{"formula": "As2Sb2SeS2Te3", "sg": "P-1", "xc": "PBE+D3(BJ)", "remark": "doubtful: the gap is so narrow that the bands may be inverted", "hole effective mass (harmonic mean over directions) [m_0]": 0.190}
{"formula": "BaSrZrTiO6", "sg": "Pmmm", "xc": "PBE", "remark": "doubtful", "hole effective mass (harmonic mean over directions) [m_0]": 1.342}
{"formula": "Ag4Zn2Si2S5O3", "sg": "P1", "xc": "PBEsol", "hole effective mass (harmonic mean over directions) [m_0]": 1.209, "ΔE_mix vs. Pc Ag2ZnSiO4 and Pc Ag2ZnSiS4 [meV/atom]": 6.315}
{"formula": "LiAgBiNbO6", "sg": "R3", "xc": "PBEsol", "remark": "doubtful: the gap is so narrow that the bands may be inverted", "hole effective mass (harmonic mean over directions) [m_0]": 1.501}
{"formula": "Mo2S3Se", "sg": "Pm", "xc": "LDA", "hole effective mass (harmonic mean over directions) [m_0]": 0.788}
{"formula": "YSc2AlN4", "sg": "R3m", "xc": "PBE", "remark": "doubtful: the gap is so narrow that the bands may be inverted", "hole effective mass (harmonic mean over directions) [m_0]": 0.418}
{"formula": "InBr3", "sg": "C2/m", "case": "sheet, 1 layer", "xc": "LDA", "remark": "doubtful", "hole effective mass (harmonic mean over directions) [m_0]": 0.969}
{"formula": "B2Al2AsPSb2", "sg": "R3m", "xc": "PW91", "hole effective mass (harmonic mean over directions) [m_0]": 0.247}
{"formula": "Li3Al2GaO6", "sg": "C2/m", "xc": "PBEsol", "hole effective mass (harmonic mean over directions) [m_0]": 1.320, "modulus of rigidity (Hill average) [GPa]": 97.55, "aggregate Young's modulus Y (VRH) [GPa]": 238.6, "highest phonon frequency at q = 0 for the cell used in the calculation [cm-1]": 659.6, "ΔE_mix vs. R-3m LiAlO2 and R-3m LiGaO2 [meV/atom]": 7.549, "isotropic Poisson ratio (VRH)": 0.223}
{"formula": "Mg2CdZnS2O2", "sg": "Pm", "xc": "WC", "remark": "doubtful", "hole effective mass (harmonic mean over directions) [m_0]": 0.578}
{"formula": "YInSi2O7", "sg": "C2", "xc": "PBEsol", "hole effective mass (harmonic mean over directions) [m_0]": 2.567}
{"formula": "Ti2SnGeO8", "sg": "P-1", "xc": "SCAN", "hole effective mass (harmonic mean over directions) [m_0]": 1.845}